Task: estimate the HSE06 result for orthorhombic YCoMn [Pmma].
Answer: V/N 17.1 A^3/atom

Q: What does rev-vdW-DF2 give for orthorhombic Zr3GeP [Cmcm]?
A: The calculated VBM–CBM gap is 0.00 eV.

Q: What does r2SCAN give for tetragonal CuGe4Se3Te2 [I4mm] (at 3 GPa)?
A: The lattice parameter a is 3.945 Å, the lattice parameter c is 28.21 Å, the density is 6.399 g/cm³, the average nearest-neighbor distance is 2.590 Å, the minimum first-shell distance around Cu is 2.615 Å and the maximum first-shell Cu–neighbour separation r_max is 2.790 Å.

Q: What does rVV10 give for monoclinic C2H8CdI2N4O2 [P21/c]?
A: The E_form is -0.60 eV per atom.